Simulation summary

Compound & Space group & System & Method & Result \\
\hline
InSeS & P2$_1$/c & - & r2SCAN+rVV10 shifted to the HSE06 gap & refractive index (589 nm, 10° from c) 2.87; refractive index along the b axis at 589 nm 2.95; refractive index at 589 nm in a direction 12° from the a axis 3.14 \\
LaPtAuGa2 & P4/nmm & - & r2SCAN & ε$_1$ at 633 nm -4.9; optical dielectric constant (imaginary part, 633 nm) 17 \\
Mg$_3$Zn$_2$As$_4$ & C2/m & - & r2SCAN & average Mg Bader charge 1.63 e; average Zn Bader charge 0.51 e; average As Bader charge -1.48 e \\
Ag$_7$MnF$_{12}$ & P-1 & - & r2SCAN+U & plasma frequency 0.26 eV; √⟨v_F²⟩ 0.70 ×10⁵ m/s; λ × ρ$_0$ 564 ×10⁻¹⁶ Ω m²; ω$_p$,min 0.12 eV; largest intraband plasma frequency 0.36 eV; ρ × λ (best axis) 302 ×10⁻¹⁶ Ω m² \\
FePt4 & R-3m & - & r2SCAN & plasma frequency 6.93 eV; √⟨v_F²⟩ 5.39 ×10⁵ m/s; λ × ρ$_0$ 6.35 ×10⁻¹⁶ Ω m²; ω$_p$,min 4.78 eV; largest intraband plasma frequency 7.78 eV; ρ × λ (best axis) 5.04 ×10⁻¹⁶ Ω m² \\
FrKPo$_2$ & P-6m2 & - & r2SCAN+rVV10 & formation energy -0.82 eV/atom \\
FeP$_4$ & P2$_1$/c & Fe-57 Moessbauer spectrometry & r2SCAN & δ$_{IS}$ (Fe, rel. to α-Fe) 0.19 mm/s; Mössbauer quadrupole splitting of iron -1.49 mm/s; EFG V$_{zz}$ (Fe) -7.85 ×10²¹ V/m²; Fe quadrupolar asymmetry parameter η$_Q$ 0.95 \\
Zr$_2$ZnSi$_2$ & C2/m & - & r2SCAN & average volume per atom 16.9 Å³ per atom \\